{"formula": "rock salt rubidium bromide", "sg": "Fm-3m, No. 225", "case": "(110) slab, 9.7 Å slab", "xc": "DFT-r2SCAN", "electron affinity [eV]": 1.22}
{"formula": "rhombohedral Cu3InO2", "sg": "R-3m, No. 166", "xc": "SevenNet-0 (machine-learned potential)", "remark": "doubtful: it relaxed to a cell whose proportions differ from the given one's by over 8%", "bulk modulus [GPa]": 77}
{"formula": "γ-copper monobromide", "sg": "F-43m, No. 216", "case": "(110) slab, 15.8 Å slab", "xc": "PW91", "remark": "doubtful: the cells may differ in a second way, such as a distortion that only some of them made, so their differences needn't come from the stated change", "ionization potential [eV]": 5.27}
{"formula": "orthorhombic CoFe2Mo3B3", "sg": "Amm2, No. 38", "xc": "DFT-PBEsol", "density [g/cm³]": 8.938, "mean distance to the nearest neighbour [Å]": 2.211, "lattice constant a [Å]": 3.120, "lattice constant b [Å]": 10.09, "lattice constant c [Å]": 5.796, "mean distance from Fe to its 12 nearest neighbours [Å]": 2.429}
{"formula": "tetragonal CoLiAs", "sg": "P4/nmm, No. 129", "xc": "DFT-r2SCAN", "density of states within about 0.4 eV of the Fermi level [states/eV per atom]": 0.617}
{"formula": "Pb3STe2", "sg": "I4/mmm", "xc": "DFT-PBE", "computed widest gap near the Fermi level [eV]": 0.244, "computed gap between filled and empty levels [eV]": 0.244}
{"formula": "cubic gold", "sg": "Im-3m, No. 229", "xc": "DFT-r2SCAN", "lattice constant a [Å]": 3.281, "density [g/cm³]": 18.52, "mean distance to the nearest neighbour [Å]": 2.841, "mean distance from Au to its 8 nearest neighbours [Å]": 2.841, "observed": "Au (native gold, Fm-3m): density = 19.3 g/cm³"}
{"formula": "cubic dipotassium hexachlorotungstate", "sg": "Fm-3m, No. 225", "xc": "DFT-r2SCAN", "remark": "doubtful", "density of states within about 0.4 eV of the Fermi level [states/eV per atom]": 0.754}
{"formula": "A15 V3Ge", "sg": "Pm-3n", "case": "neutral Ge-on-V antisite, 32-atom cell", "xc": "DFT (LDA)", "remark": "doubtful: the average over energy may be far from the value at the Fermi level itself, and can even change the other way", "density of states within about 0.4 eV of the Fermi level [states/eV per atom]": 0.936}
{"formula": "trigonal TiPBr", "sg": "P3m1, No. 156", "case": "neutral Ti-site vacancy, pure-element reservoirs, 27-atom supercell", "xc": "PET-OMat-S (machine-learned potential)", "remark": "doubtful: it includes the strain energy of another functional's geometry", "formation energy [eV]": 3.43}
{"formula": "TiMoN2", "sg": "P-3m1", "case": "(10-10) surface, 9.9 Å film", "xc": "DFT-PBE", "surface energy [J/m²]": 1.85}
{"formula": "HfO2", "sg": "P42/nmc", "case": "(100) surface, 8.8 Å film", "xc": "DFT-r2SCAN", "electron affinity [eV]": 1.58, "observed": "HfO2 (phase not stated): electron affinity = 2.7 eV"}
{"formula": "orthorhombic SnGe2SiO8", "sg": "Imm2, No. 44", "case": "neutral O-site vacancy (site 3 of 4), pure-element reservoirs, 36-atom supercell", "xc": "DFT-PBEsol", "formation energy [eV]": 4.06}
{"formula": "Heusler Co2FeGe", "sg": "Fm-3m, No. 225", "case": "Au-on-Co substitution, on 1 of 16 sublattice sites", "xc": "DFT-PBE", "substitution energy [eV]": 1.97}
{"formula": "hexagonal titanium disulphide", "sg": "P63/mmc, No. 194", "case": "two-dimensional (2D) nanosheet, 1L", "xc": "DFT (LDA)", "cleavage energy [J/m²]": 0.27}
{"formula": "rhombohedral Al2GaYO6", "sg": "R3, No. 146", "xc": "DFT-PBE", "mean electronic relative permittivity": 3.937, "long-wavelength refractive index (mean over directions)": 1.984, "birefringence (extraordinary less ordinary index)": -0.061}